Calculated properties

According to r2SCAN+SOC, the S3Sr4 (10-11) surface (space group R-3m) (3.6 Å slab) has a calculated E_gap of 0.00 eV.
At the r2SCAN level, the LiC2HO2 (010) surface (space group P-1) (4.7 Å slab) shows a calculated E_gap of 3.34 eV.